{"compound": "AlIr", "space_group": "No. 221", "system": "unsupported 1.06-nm-thick nanosheet with (110) faces, made, 5 atomic layers, with 7.9 H atoms/nm² adsorbed in an ordered layer on the top face, 300 K, current along [1-10]", "method": "PBEsol on rescaled r²SCAN geometries", "remark": "not checked against measurements", "ballistic conductance per unit width G/W [G₀/nm]": 5.80, "ballistic electrical conductance divided by cross-section area [×10¹⁵ S/m²]": 0.425, "Sharvin conductance per unit area relative to the bulk value": 1.32, "fraction of bulk conductivity at the same constant scattering time": 1.34, "fraction of the adsorbate-free film's ballistic conductance along the same lattice direction": 0.776}
{"compound": "the gas-phase oxidative addition Ru(dmbd)(CO)2 + SiH4 → RuH(SiH3)(dmbd)(CO)2", "system": "dmbd: 2,3-dimethylbutadiene", "method": "ωB97X-D3(BJ)", "remark": "the bond is only partly broken in the product", "separation in the product of the silicon and hydrogen atoms whose bond was cleaved [Å]": 1.87, "Mayer bond order between the formerly bonded Si and H atoms in the product": 0.34, "new Ru–Si bond length in the product [Å]": 2.41, "product Mayer bond order for the newly created Ru–Si bond": 0.72, "new Ru–H bond length in the product [Å]": 1.64, "product Mayer bond order for the newly created Ru–H bond": 0.56}
{"compound": "acetylacetone (enol) adsorbed on Si(111), with one CH3 on each top Si atom", "system": "coverage 0.87 per nm², intact", "method": "r²SCAN+rVV10", "surface deformation energy [eV]": 0.00, "deformation energy of the adsorbate [eV]": 0.00, "interaction energy between the deformed adsorbate and the deformed surface [eV]": -0.41, "E_ads,nl (nonlocal dispersion part of the adsorption energy) [eV]": -0.28}
{"compound": "adlayer of tmeda on Al/Co-terminated CoAl(110)", "system": "1.6 nm² cell, tmeda: tetramethylethylenediamine", "method": "r²SCAN+rVV10//rev-vdW-DF2", "remark": "not checked against measurements; at best metastable in rev-vdW-DF2; the slab's lower magnetic state isn't used", "ΔE_ads per adsorbate (mean, 2.5 nm^-2, negative = exothermic) [eV]": -0.90}
{"compound": "dissociative (e,2e) reaction of gas-phase RhBr₃ leading to neutral RhBr₂ and the Br⁺ ion", "method": "r²SCAN-D4//ωB97X-D3(BJ)", "remark": "not checked against measurements; a ground state's spin is unsure", "0 K thermochemical threshold energy [eV]": 13.81}
{"compound": "the reaction CH2CO* → CH2C* + O* on Mo(321)", "method": "RPBE//rev-vdW-DF2", "transition-state energy relative to the adsorbed reactant [eV]": 0.37, "TS energy vs. gas-phase reactant [eV]": -1.55}
{"compound": "rock-salt TiC", "space_group": "Fm-3m", "system": "N on C's site next to a vacancy of C, in the lowest form on its migration path", "method": "r²SCAN", "remark": "a rival form or path lies close; not checked against measurements", "P_min, lowest principal value of the elastic dipole tensor P_ij (P > 0 for expansion) [eV]": -1.4, "middle principal value of the elastic dipole tensor P_ij (positive = expands the crystal) [eV]": -1.2, "largest principal value of the elastic dipole tensor (positive for lattice expansion) [eV]": -1.2}
{"compound": "amorphous InGaZnO4 (cooled at 3 K/ps)", "system": "O atom (bonded to 3 Ga; 3.09 Å from the defect) at an O vacancy holding one H (charge -1; as H on metal; the missing O was bonded to 2 In, 1 Ga and 1 Zn; nearest metals In at 1.3 Å, In at 2.1 Å, Ga at 2.3 Å, Zn at 2.7 Å and Ga at 3.4 Å)", "method": "HSE06 on r²SCAN geometries", "remark": "such values missed their lab check; a learned potential made the glass; metals trap two of the electrons, and in HSE06 such forms are almost never as stable as charge +1", "¹⁷O C_Q [MHz]": 3.74}